DFT results

[rev-vdW-DF2] trigonal Bi2GeSb2Te7 (P-3m1) (remark: doubtful: the gap is so narrow that the bands may be inverted): mean electron mass = 0.12 electron masses
[DFT (PBEsol)] ZrGeSi2O8 (P3m1): mean electron mass = 0.72 electron masses
[optB88-vdW] double perovskite BiCl6Cs2Cu, at 2 GPa: mean electron mass = 0.39 electron masses
[DFT (PBE)] ScAlN2 (P3m1): mean electron mass = 0.30 electron masses
[r2SCAN meta-GGA] orthorhombic indium oxide (In2O3) (Pbcn), +0.5% biaxial strain parallel to (001): mean electron mass = 0.17 electron masses [experiment: unstrained In2O3 (Ia-3): electron mass 0.3 m_e (density-of-states)]
[DFT (PBE)] monoclinic cadmium zinc tungsten oxide (CdZnW2O8) (P2): mean electron mass = 1.72 electron masses
[DFT (PBE)] tetragonal hafnium tungsten oxide (HfWO5) (I4mm), at 6 GPa: mean electron mass = 0.45 electron masses
[rev-vdW-DF2] orthorhombic lead zirconium titanium oxide (Pb2ZrTiO6) (Pmm2) (remark: doubtful): mean electron mass = 1.06 electron masses
[WC] manganese chloride (MnCl2), freestanding sheet, constrained to the MgCl2 lattice: mean electron mass = 1.30 electron masses
[DFT (PBE)] monoclinic hafnium zirconium oxide (HfZrO4) (P21): mean electron mass = 1.34 electron masses
[optB88-vdW] monoclinic LuO7ScSi2 (C2), +3.6% biaxial strain parallel to (100), zero out-of-plane strain: mean electron mass = 2.55 electron masses
[r2SCAN meta-GGA] PbCaTi2O6 (Pmm2) (remark: doubtful): mean electron mass = 0.90 electron masses